Mg2HgS3 (space group Fdd2)
functional: G0W0 from r2SCAN
calculated band gap by G0W0: 3.30 eV

Sc₆TeO₁₂ (space group R-3)
functional: G0W0 from r2SCAN
calculated band gap by G0W0: 5.99 eV